First-principles data

crystal  space group  case  theory  remark  result  observed
trigonal Zn4SSe3  P3m1, trigonal  under biaxial strain of -1.5% in the (0001) plane  RS-DDH  -  calculated bandgap 2.66 eV  -
Ti3Mo2Pd  P4/mmm  -  r2SCAN  -  electrical resistivity at 300 K 39.8 micro-ohm cm  -
Hf2ZrNi  P4/mmm  -  SevenNet-0 (machine-learned potential)  -  wavenumber of the lowest-lying optical phonon at the Brillouin zone centre (negative if imaginary) 59.05 1/cm  -
tetragonal CuGeP2  I-42d, tetragonal  -  LDA  -  density of states within about 0.2 eV of the Fermi energy 0.476 states/eV per atom  -
tetragonal Pt2AuZn3  P4/mmm, tetragonal  -  HSE06  -  density of states within about 0.2 eV of the Fermi energy 0.229 states/eV per atom; G_Hill 45.33 GPa; E_VRH 123.9 GPa; C11 230.3 GPa; C12 112.0 GPa; C13 139.1 GPa  -
tetragonal MgIr2Ga  P4/mmm, tetragonal  under biaxial strain of -1.5% in the (100) plane  r2SCAN  without LO-TO splitting  highest Γ-point phonon frequency 381 1/cm  -
cubic Mg2Si  Fm-3m, cubic  under biaxial strain of -1% in the (111) plane  HSE06  -  calculated bandgap 0.52 eV  unstrained Mg2Si (antifluorite, Fm-3m): band gap = 0.77 eV (0 K)
orthorhombic PbGe3Si  Imm2, orthorhombic  +1.5% uniaxial deformation along [010]  PBEsol  -  mean atomic volume 25.5 Å³ per atom  -
NbFeAs  F-43m  -  PET-OMat-S+D3(BJ) (machine-learned potential)  -  ΔHf -0.53 eV atom⁻¹  -
rhombohedral Al4PAs3  R3m, rhombohedral  under biaxial strain of +2% in the (0001) plane  PBEsol  -  total energy per atom referenced to zero strain 8.735 meV per atom; average in-plane stress (σxx + σyy)/2 (tensile > 0) 3.100 GPa  -
Ta4Si2CN  P-3m1  -  TPSS  -  ΔHf -0.60 eV atom⁻¹  -
Ag2SiS3  C2/c  -  HSE06  -  lattice parameter a 11.38 Å; b-axis length 7.290 Å; c 6.359 Å; density ρ 4.305 g cm⁻³; average nearest-neighbor distance ⟨dNN⟩ 2.253 Å; conventional unit-cell parameter β 96.03 degrees  Ag2SiS3 (monoclinic, P21/c): density = 4.3988 g/cm³ (calculated from X-ray cell)
orthorhombic TaMoAs2  Imm2, orthorhombic  under biaxial strain of -2% in the (100) plane  rSCAN  -  mean atomic volume 16.4 Å³ per atom  -
tetragonal SrLa2Zn3  P4/mmm, tetragonal  cell parameters taken from CaLa2Zn3  HSE06  -  density of states within about 0.2 eV of the Fermi energy 0.552 states/eV per atom  -
orthorhombic TiTaNi2Al4  Pmm2, orthorhombic  -  HSE03+SOC  -  density of states within about 0.2 eV of the Fermi energy 0.456 states/eV per atom  -
tetragonal SrMg4  I4/m, tetragonal  -  HSE06  -  calculated bandgap 0.00 eV  -
Nb2Ni4Al3Ge3  I4/mmm  at 20 GPa  HSE06  -  density of states within about 0.4 eV of the Fermi energy 0.207 states/eV per atom  -
orthorhombic FeMn3B2  Fmm2, orthorhombic  under biaxial strain of +1% in the (001) plane  PBEsol  -  density of states within about 0.2 eV of the Fermi energy 1.092 states/eV per atom; total energy per atom referenced to zero strain 2.296 meV per atom; average in-plane stress (σxx + σyy)/2 (tensile > 0) 3.875 GPa  -
Sn3Si2  R3m  -  PBEsol  -  highest phonon frequency at q = 0 for the cell used in the calculation 433.2 1/cm  -
tetragonal PdO  -  -  PBEsol  -  G_Hill 34.47 GPa; E_VRH 97.26 GPa; C11 234.6 GPa; C12 109.8 GPa; C13 171.9 GPa; C33 344.9 GPa  -
Ni3Sn  Pm-3m  on the lattice of Ni3Ga  PBEsol  -  density of states within about 0.2 eV of the Fermi energy 0.572 states/eV per atom; mean Fermi velocity ⟨vF⟩ 1.770 10⁵ m/s; maximum local spin moment 0.000 μ_B  -
Mg2GeO4  Fddd  -  PBEsol  -  calculated bandgap 3.10 eV  Mg2GeO4 (spinel, Fd-3m): optical gap = 5.1 eV (film, spectroscopic ellipsometry)
cubic RhSn2  Fm-3m, cubic  -  r2SCAN  -  ΔHf -0.41 eV atom⁻¹  -
rhombohedral Mn4SSeTe2  R3m, rhombohedral  -  PET-OMat-S (machine-learned potential)  -  C44 8.80 GPa; polycrystalline Poisson's ratio ν (Hill average) 0.360; polycrystalline longitudinal sound velocity 3.370 km/s; transverse elastic wave velocity in the polycrystal 1.575 km/s; Debye temperature (elastic) 174.7 K  -
tetragonal CdSiN2  I-42d, tetragonal  under biaxial strain of +2.4% in the (001) plane  PET-MAD-S 1.6+D3(BJ) (machine-learned potential)  -  wavenumber of the lowest-lying optical phonon at the Brillouin zone centre (negative if imaginary) 122.2 1/cm  -
trigonal GaAlAs2  P3m1, trigonal  -  r2SCAN  doubtful: two programs disagree under PBEsol  lattice thermal conductivity in the c direction at room temperature 37.12 W/m·K  Al0.5Ga0.5As (alloy, F-43m): thermal conductivity = 11 W/(m K) (alloy)
triclinic Sc2TeSe3  P1, triclinic  (010) in-plane biaxial strain of -4.5%, no out-of-plane cell relaxation  PBEsol  -  wavenumber of the lowest-lying optical phonon at the Brillouin zone centre (negative if imaginary) 43.41 1/cm  -
Mo6B3C  Amm2  -1.5% biaxial strain in the (001) plane  LDA  -  density of states within about 0.2 eV of the Fermi energy 0.496 states/eV per atom; total energy per atom referenced to zero strain 5.925 meV per atom; average in-plane stress (σxx + σyy)/2 (tensile > 0) -5.742 GPa  -
fluorite-type PtAl2  Fm-3m, cubic  -  HSE12s  -  calculated bandgap 0.00 eV  band gap = 0 eV (a metal, no gap)
hexagonal MgYAu2  P63/mmc, hexagonal  -  PBEsol  -  ΔHf -0.79 eV atom⁻¹  -
trigonal V5Mo  P-3m1, trigonal  -  PBEsol  -  calculated bandgap 0.00 eV  -
Ba4Zr3PbO12  Im-3m  -  vdW-DF-cx  doubtful: it includes the strain energy of another functional's geometry  ΔHf -3.20 eV atom⁻¹  -